DFT results

* dried non-crystalline SiO₂ with strained, surface-exposed Si and free OH at an areal density of 1.4 nm⁻², N atom (bonded to 2 C, and to Si of the surface) of intact adsorbed 1,2,4-triazole, adsorbate coverage of 0.69 per nm²: r²SCAN+rVV10 (remark: one small patch, and a learned potential made the glass; the surface is metastable, as it has a lower form) minimum N–C bond length 1.33 angstrom, distance from N to its farthest bonded C neighbor 1.37 angstrom, bond length between adsorbate N and surface Si 1.88 angstrom, vertical distance above the highest heavy atom of the adsorbate-free surface 0.2 angstrom